{"formula": "AgZn₂GaTe₄", "sg": "I4̄2m, tetragonal", "xc": "r²SCAN+rVV10", "V/N [Å^3/atom]": 29.2}
{"formula": "Mn₄(As₃O₆)(OH)₅", "sg": "P1̄, triclinic", "xc": "r²SCAN+U+rVV10", "incompressibility [GPa]": 36}
{"formula": "Ru14B9", "sg": "P63/mmc", "xc": "r²SCAN", "incompressibility [GPa]": 319}
{"formula": "NiIr2ZnGaGe2", "sg": "P4/nmm", "xc": "r²SCAN", "ΔEf [eV atom⁻¹]": -0.22}